Calculated properties

PBE0-D3(BJ)/SMD//B3LYP-D4 predicts that the aqueous cleavage of the Si-H bond of SiHF2-H by OH⁻ (3 further explicit waters, etchant at 1 mol/L, an alternative to the lowest path found, associative path) (remark: this method missed its lab check; rough, as a constrained structure stands in for a saddle) has a Gibbs energy barrier at 25 °C (largest rise from the reactants or any minimum reached first) of 76.6 kJ/mol. LC-ωPBE-D3(BJ)/SMD//B3LYP-D4 gives the aqueous cleavage of the Si-B bond of Si(OH)3-BH3⁻ (a cluster model of boron-doped silicon) by OH⁻ (3 further explicit waters, etchant at 1 mol/L, an alternative to the lowest path found, dissociative path) (remark: this method missed its lab check; continuum solvation is poor at so high a charge) a Gibbs energy barrier at 25 °C (largest rise from the reactants or any minimum reached first) of 160.6 kJ/mol. PBE0-D3(BJ)/SMD//B3LYP-D4 predicts that the aqueous cleavage of the Si-N bond of Si(OH)3-N(SiH3)2 (a cluster model of silicon nitride) by water (3 further explicit waters, in pure water, an alternative to the lowest path found, direct path with no adduct) (remark: this method missed its lab check; ωB97M-V's Si-N barriers are far below those from measured etch rates) has a Gibbs energy barrier at 25 °C (largest rise from the reactants or any minimum reached first) of 110.4 kJ/mol. r²SCAN-D4/SMD//B3LYP-D4 gives the attack of HCl(aq) that breaks the Si–N bond of Si(NH2)2F-NHSiH3 (a cluster representing silicon nitride) (with 3 extra waters treated explicitly, 1 mol L⁻¹ preassembled etchant, via an associative path other than the lowest path identified) (remark: this method missed its lab check; ωB97M-V's Si-N barriers are far below those from measured etch rates) a Gibbs energy barrier at 25 °C (largest rise from the reactants or any minimum reached first) of 116.3 kJ/mol. DLPNO-CCSD(T)/CBS//B3LYP-D4 plus ωB97M-V/SMD solvation predicts that the aqueous oxidation of the Si-Si bond of SiH3-SiH3 (a cluster model of silicon) by peracetic acid (3 further explicit waters, etchant at 1 mol/L, one-step oxidation) (remark: this method missed its lab check) has a Gibbs energy barrier at 25 °C (largest rise from the reactants or any minimum reached first) of 115.1 kJ/mol and a log10 of the Eyring rate per bond in s⁻¹ (25 °C, 1 mol/L of etchant) of -7.4. ωB97M-V/SMD//B3LYP-D4 gives the aqueous cleavage of the Si-N bond of Si(NHSiH3)3-NH2 (a cluster model of silicon nitride) by water (helped by H3PO4) (3 further explicit waters, etchant at 1 mol/L, an alternative to the lowest path found, associative path) (remark: this method missed its lab check; ωB97M-V's Si-N barriers are far below those from measured etch rates) a Gibbs energy barrier at 25 °C (largest rise from the reactants or any minimum reached first) of 56.9 kJ/mol. r²SCAN-D4/SMD//B3LYP-D4 gives the breaking of the silicon–silicon bond in Si(SiH3)F2-SiH3 (a molecular model of silicon) by HF together with HCl in water (microsolvated by 3 additional H2O, c(preassociated etchant) = 1 mol/L, associative path) (remark: this method missed its lab check) a Gibbs energy barrier at 25 °C (largest rise from the reactants or any minimum reached first) of 104.4 kJ/mol and a log10 of the Eyring rate per bond in s⁻¹ (25 °C, 1 mol/L of preassociated etchant) of -5.5. ωB97M-V/SMD//B3LYP-D4 gives the aqueous cleavage of the Ga-P bond of Ga(OH)2(H2O)-PH2 (a cluster model of GaP) by HF (6 further explicit waters, etchant at 1 mol/L, a path on which the metal first binds the new group) (remark: this method missed its lab check; the metal has fewer neighbors than in many solids, so may react far more easily than its film; the metal may hold too few waters; ωB97M-V's barriers on metals are below measured ones) a Gibbs energy barrier at 25 °C (largest rise from the reactants or any minimum reached first) of 71.9 kJ/mol and a log10 of the Eyring rate per bond in s⁻¹ (25 °C, 1 mol/L of etchant) of 0.2. r²SCAN-D4/SMD//B3LYP-D4 predicts that acid hydrolysis of the Si–O bond in Si(OH)3-OSn(OH)3 (tin silicate cluster model) with H3O⁺ in aqueous solution (explicit solvation by 3 further H2O, 1 mol dm⁻³ etchant, by an associative mechanism) (remark: this method missed its lab check; the metal has fewer neighbors than in many solids, so may react far more easily than its film; the metal may hold too few waters; forms with a further bridge, which can be much lower, were left out) has a Gibbs energy barrier at 25 °C (largest rise from the reactants or any minimum reached first) of 59.7 kJ/mol and a log10 of the Eyring rate per bond in s⁻¹ (25 °C, 1 mol/L of etchant) of 2.3. DLPNO-CCSD(T)/CBS//B3LYP-D4 plus ωB97M-V/SMD solvation gives the reaction of HF(aq) with the low-k SiOCH model cluster SiF3-CH3 that cleaves the Si–C bond (1 further explicit water, etchant at 1 mol/L, associative path) (remark: this method missed its lab check) a Gibbs energy barrier at 25 °C (largest rise from the reactants or any minimum reached first) of 157.6 kJ/mol and a log10 of the Eyring rate per bond in s⁻¹ (25 °C, 1 mol/L of etchant) of -14.8. ωB97M-V/SMD//B3LYP-D4 predicts that the aqueous cleavage of the Si-O bond of Si(CH2NH2)(OH)2-OSiH3 (a cluster model of a low-k film or a silane's monolayer) by water (helped by H3PO4) (3 further explicit waters, etchant at 1 mol/L, an alternative to the lowest path found, associative path) (remark: this method missed its lab check) has a Gibbs energy barrier at 25 °C (largest rise from the reactants or any minimum reached first) of 55.8 kJ/mol. ωB97M-V/SMD//B3LYP-D4 gives Ge–O bond cleavage in Ge(OH)3-OSiH3, a cluster model of oxidized SiGe, via acidic hydrolysis with H3O⁺ in aqueous solution (microsolvated by 3 extra waters, 1 mol/L etchant, associative route, not the most favorable path found) (remark: this method missed its lab check; probably too high, as the hydronium must stay beside the bond) a Gibbs energy barrier at 25 °C (largest rise from the reactants or any minimum reached first) of 65.3 kJ/mol.